Computed values

Crystal	Symmetry	Case	Method	Remark	Result
2H-GaS	-	-	r²SCAN+D3(BJ)	-	harmonic mean of the directional hole effective masses 0.468 mₑ
rhombohedral CeZrO<sub>2</sub>S<sub>2</sub>	R3m, rhombohedral	-	LDA	doubtful	harmonic mean of the directional hole effective masses 1.102 mₑ
Y2ScIn3N6	Pm	-	PBE	-	harmonic mean of the directional hole effective masses 0.681 mₑ; energy relative to the composition-weighted average of YSc<sub>2</sub>N<sub>3</sub> and YIn<sub>2</sub>N<sub>3</sub> in their Cmcm forms 14.45 meV per atom
monoclinic ordered Zn<sub>0.2</sub>Cd<sub>0.8</sub>S<sub>0.8</sub>Se<sub>0.2</sub>	Cm, monoclinic	-	PBEsol	-	harmonic mean of the directional hole effective masses 0.283 mₑ; energy relative to the composition-weighted average of Cd<sub>5</sub>S<sub>4</sub>Se and Zn<sub>5</sub>S<sub>4</sub>Se in their Imm2 forms 9.459 meV per atom
orthorhombic Si<sub>2</sub>P<sub>2</sub>O	Cmc2<sub>1</sub>, orthorhombic	-	PBEsol	-	harmonic mean of the directional hole effective masses 0.850 mₑ
tetragonal ordered NaTa<sub>0.5</sub>Nb<sub>0.5</sub>O<sub>3</sub>	P4/m, tetragonal	-	optB86b-vdW	doubtful	harmonic mean of the directional hole effective masses 1.706 mₑ
BN	Fmm2	-	rev-vdW-DF2	-	harmonic mean of the directional hole effective masses 0.932 mₑ
In2AlGaSe2Te2	Pm	sheet, 1 layer	PBE+D3(BJ)	-	harmonic mean of the directional hole effective masses 0.237 mₑ